First-principles data

Task: estimate the PBEsol result for MgMnPt6 (P4/mmm).
Answer: Drude plasma energy ħω_p in the majority-spin channel 3.8 eV, density of states at the Fermi energy in the majority spin channel 0.45 per eV per atom, EPC constant λ (majority spin) 0.34, electron–phonon transport coupling constant λ_tr for majority-spin carriers 0.34, Drude plasma energy ħω_p in the minority-spin channel 3.6 eV and density of states at the Fermi energy in the minority spin channel 0.33 per eV per atom

Task: estimate the r2SCAN and r2SCAN+rVV10 result for Rb₂C₆O₄Br₂·2H₂O (P2₁/c).
Answer: low-frequency dielectric constant 5.4

Q: What does HSE06 + SOC give for alpha-titanium aluminum carbide 312?
A: The intrinsic Seebeck coefficient along the a axis at 300 K is 9 μV/K, the intrinsic Seebeck coefficient along the a axis at 600 K is 13 μV/K and the intrinsic Seebeck coefficient along the a axis at 900 K is 15 μV/K.

Q: What does r2SCAN give for the barium strontium zinc nitride BaSrZnN₂ (I4mm)?
A: The electronic contribution to the dielectric constant is 6.06, the ε_ionic is 18.0, the index of refraction is 2.46, the refractive index anisotropy (Δn) is 0.527, the sub-gap reflectivity R is 0.178 and the electronic polarizability is 15.6 Å³ per formula unit.

Q: What does r2SCAN give for La4CuO7 (C2/m)?
A: The lattice vibrational free energy at 50 K is 49 meV atom⁻¹, the lattice vibrational free energy at 100 K is 47 meV atom⁻¹, the lattice vibrational free energy at 200 K is 35 meV atom⁻¹, the lattice vibrational free energy at 298 K is 13 meV atom⁻¹, the lattice vibrational free energy at 600 K is -92 meV atom⁻¹ and the lattice vibrational free energy at 1000 K is -289 meV atom⁻¹.

Task: estimate the r2SCAN result for the copper indium aluminum selenide Cu₂InAlSe₄ (I-4).
Answer: electronic contribution to the dielectric constant 8.57, ε_ionic 2.44, index of refraction 2.93, refractive index anisotropy (Δn) 0.016, sub-gap reflectivity R 0.241 and electronic polarizability 31.5 Å³ per formula unit

Task: estimate the r2SCAN+U result for BaWF7 (P21/m).
Answer: V/N 14.4 Å³/atom

Task: estimate the r2SCAN result for intermetallic NbFeRuAl (F-43m) (remark: without LO-TO splitting).
Answer: highest optical phonon frequency at Γ 324 1/cm

Q: What does r2SCAN give for SrB12H12 (P31c)?
A: The highest infrared-active longitudinal optical mode frequency is 2610 1/cm.

Q: What does r2SCAN+rVV10 give for ZnGa₂Te₄ (zinc gallium telluride) (I-42m) (at 600 K)?
A: The phononic part of the thermal conductivity for heat flow along the crystallographic a axis is 3.2 W/m-K, the b-axis lattice thermal conductivity is 3.2 W/m-K and the κ_lat (c axis) is 2.5 W/m-K.

Task: estimate the r2SCAN+rVV10 result for HfP₂S₆ (R3) (at 300 K).
Answer: lattice contribution to the thermal conductivity 5.5 W/m-K, lattice thermal conductivity κ_pure of isotopically pure material 5.5 W/m-K, phonon thermal conductivity for a grain size of 100 nm 3.0 W/m-K, lattice thermal diffusivity (D_lat) 3.7 mm²/s, heat capacity at constant volume (C_v) 1.50 MJ/(m³ K) and heat-capacity-weighted phonon–phonon linewidth in per cent of frequency 1.0

Task: estimate the r2SCAN result for the copper gold fluoride CuAuF₄ (P-1).
Answer: mean force-constant self-term for Cu 228 N/m, mean force-constant self-term for Au 238 N/m and mean force-constant self-term for F 106 N/m

Q: What does r2SCAN give for the strontium scandium ruthenium oxide Sr₆ScRu₂O₁₂ (C2/m)?
A: The magnetic moment per atom is 0.24 μB/atom.

Q: What does r2SCAN + SOC give for holes in barium indium oxide BaIn₂O₄ (P2₁/c)?
A: The thermopower at 300 K for a doping level of 1e+18 cm⁻³ is 663 μV/K, the thermopower at 300 K for a doping level of 1e+19 cm⁻³ is 464 μV/K, the thermopower at 300 K for a doping level of 1e+20 cm⁻³ is 263 μV/K and the thermopower at 300 K for a doping level of 1e+21 cm⁻³ is 46 μV/K.

Task: estimate the r2SCAN result for YMgScS4 (Imma).
Answer: ⟨ħω_LO⟩ 44 meV

Q: What does r2SCAN + SOC give for the potassium copper arsenide K₃Cu₃As₂ (R-3m) (remark: The undoped crystal's own electrons and holes change the coefficient by 10 μV/K or more up to 10¹⁸ per cm³ at 900 K, and the second set's often at heavier doping and lower temperature too. Those values hang on the gap, and on giving electrons and holes the same relaxation time. r2SCAN usually makes a gap too narrow. HSE06 gives these bands a gap of 2.04 eV)?
A: The intrinsic carrier concentration at 900 K is 4.2e+16 per cm³.